{"formula": "dissociation of adsorbed CH3CHCHC into adsorbed CH2CHCHC and H on Ru(10-11)", "xc": "rev-vdW-DF2", "remark": "this method missed its lab check", "intrinsic activation energy of the surface step, from the adsorbed reactant [eV]": 0.29}
{"formula": "amorphous SiO2 with 1.4 free OH per nm²", "case": "etch step (*O)3Si(OH) + HF(g) + HF(g) → (*O)2SiF(OH) + *OH + HF(g) (HF breaking the Si-O back bond, with a second HF as the proton's relay), at the Si that starts bonded to O at 1.62, O at 1.64, O at 1.64 and O at 1.66 Å, whose 1.66 Å bond breaks, 1.45 nm² cell", "xc": "transition-state theory on HSE06-D3(BJ)//r2SCAN+rVV10 with a ωB97M-V cluster correction", "remark": "r2SCAN+rVV10 missed its lab check on barriers; a higher saddle may lie on the way; one patch of a glass that a learned potential made; one site of one small amorphous model; other bonds change too; the surface is metastable, as it has a lower form", "log10 of the rate constant in s⁻¹ for passage from the adsorbed state through the TS at 25 °C": -12.1, "log10 of the rate constant in s⁻¹ for passage from the adsorbed state through the TS at 250 °C": -1.9, "log10 of the rate constant in s⁻¹ for passage from the adsorbed state through the TS at 600 °C": 3.4}
{"formula": "a-InGaZnO4 (6.9 OH/nm²)", "case": "surface Ga atom (bonded to 5 O; 4.4 Å below the adsorbate-free surface's top heavy atom) beside reacted SiH2I2 (split into SiH2 (on O), I (on Zn) and I (on In)), adsorbed at an areal density of 0.86/nm²", "xc": "r2SCAN ΔSCF on r2SCAN+rVV10 geometries", "remark": "its lab check passed, but had no case like this; one small patch, and a learned potential made the glass; the surface is metastable, as it has a lower form; other products may be lower", "Ga 2p3/2 core-level shift with respect to the substrate line [eV]": 0.23, "initial-state part of BE(Ga 2p3/2) − BE(substrate Ga 2p3/2) [eV]": 0.07, "relaxation contribution to the Ga 2p3/2 chemical shift with respect to the substrate peak [eV]": 0.16}
{"formula": "fluorinated (-111)-oriented surface of monoclinic-phase HfO2 with fluorine at 18.3 atoms per square nanometre", "case": "one impact of a neutral 35 eV Ar atom, incident along the normal, aimed at a point 0.1 Å from the middle of the widest gap between the top atoms, on a line that passes 1.73 Å from F 1.0 Å above the top and 1.85 Å from F 0.3 Å above the top, slab at 0 K", "xc": "r2SCAN molecular dynamics", "remark": "not checked against measurements; one trajectory, not a mean", "number of the slab's bonds left broken (between the atoms that remain, after relaxing)": 0.00}
{"formula": "BH3/Si(100)-(2×1)-Cl (one Cl bonded to each dimer atom)", "case": "non-dissociative adsorption, θ = 0.85 nm⁻²", "xc": "r2SCAN+rVV10", "remark": "at best metastable, as a reacted form is lower in r2SCAN+rVV10", "energy cost of deforming the surface to its adsorbed geometry [eV]": 0.25, "adsorbate deformation energy [eV]": 0.17, "interaction energy of the deformed adsorbate and surface [eV]": -0.76, "non-local van der Waals contribution to the adsorption energy [eV]": -0.19, "ΔZPE of adsorption [eV]": 0.12, "highest normal-mode wavenumber of the adsorbate in the harmonic approximation [1/cm]": 2639}
{"formula": "amorphous Al2O3 with 7.2 OH per nm²", "case": "surface Al atom (bonded to 5 O, and to O of the adsorbate; 2.1 Å below the adsorbate-free surface's top heavy atom) beside intact adsorbed CoCp(CO)2, coverage 0.90 per nm²", "xc": "r2SCAN+rVV10", "remark": "one small patch, and a learned potential made the glass; the surface is metastable, as it has a lower form", "shortest Al–O bond length [Å]": 1.82, "longest Al–O bond length [Å]": 1.98, "length of the Al-O bond to the adsorbed species [Å]": 2.22}
{"formula": "Mo* on Mo(110) in the presence of 10.7 preadsorbed O* per nm²", "case": "1.12 nm² of surface per periodic cell", "xc": "r2SCAN+rVV10//rev-vdW-DF2", "remark": "the same calculation in rev-vdW-DF2 missed its lab check on clean surfaces; the layer has a lower arrangement that the search missed", "formation energy referenced to solid Mo [eV]": 1.89, "adsorption energy penalty vs. the clean surface (positive = weaker binding) [eV]": 0.71}
{"formula": "dissociation of Al(CH3CH(CH2)CH3)Br2* into AlBr2* and CH3CH(CH2)CH3* on Al-terminated Al3Ti(110)", "xc": "rev-vdW-DF2", "remark": "this method puts whole depositions too far uphill", "reaction energy at infinite separation of the adsorbed species [eV]": 0.28}
{"formula": "atomic Ni adsorbed on Al/Ni-terminated NiAl(110)", "xc": "rev-vdW-DF2", "nearest-neighbor distance from adsorbate Ni to surface Ni [Å]": 2.30, "shortest Ni–Al bond length between adsorbate and surface [Å]": 2.43}